Calculated properties

Within ωB97M-V/SMD//B3LYP-D4, the third transition state in the aqueous cleavage of the Si-H bond of SiH(SiH3)(OH)-H (a cluster model of silicon) by OH⁻ (3 further explicit waters, etchant at 1 mol/L, associative path; at this point: H transfer) is found to have an intrinsic atomic orbital charge on the central Si of 1.23 e and an intrinsic atomic orbital charge on the leaving H of -0.40 e.
Within ωB97M-V/SMD//B3LYP-D4, the second transition state in the aqueous cleavage of the Si-Ge bond of Si(GeH3)(OH)2-GeH3 (a cluster model of SiGe) by water (1 further explicit water, in pure water, direct path with no adduct; at this point: H transfer) is found to have an intrinsic atomic orbital charge on the central Si of 1.58 e and an intrinsic atomic orbital charge on the leaving Ge of -0.38 e.
Within ωB97M-V/SMD//B3LYP-D4, the second intermediate in the aqueous cleavage of the Si-Ge bond of SiF3-Ge(SiH3)3 (a cluster model of SiGe) by water (3 further explicit waters, in pure water, associative path; at this point: with the bond broken and a new group on the center) is found to have an intrinsic atomic orbital charge on the central Si of 2.13 e, an intrinsic atomic orbital charge on the leaving Ge of -0.58 e and a Si-O Wiberg bond order (new bond) of 0.84.
Within ωB97M-V/SMD//B3LYP-D4, the third transition state in the aqueous cleavage of the Si-Si bond of SiH-Si at a corner of a ten-atom cage cut from silicon and capped with H, as on a (111) face (a cluster model of silicon) by OH⁻ (3 further explicit waters, etchant at 1 mol/L, associative path; at this point: H transfer) is found to have an intrinsic atomic orbital charge on the central Si of 0.71 e and an intrinsic atomic orbital charge on the leaving Si of -0.08 e.